{"compound": "Ga₆NAs₄Sb", "space_group": "Cm", "system": "neutral interstitial gallium, 36-atom cell", "method": "r2SCAN", "density of states within about 0.4 eV of the Fermi energy [states/eV per atom]": 0.131}
{"compound": "wurtzstannite Cu₂HgGeS₄", "system": "phosphorus-for-sulfur substitution (site 3 of 3), 1 in 16", "method": "r2SCAN", "lattice parameter along the a axis [Å]": 7.721, "b lattice parameter [Å]": 6.533, "lattice parameter c [Å]": 6.323, "⟨d_NN⟩ (dopant site, 4-fold coordination) [Å]": 2.290, "relative change in volume per atom [%]": 0.175}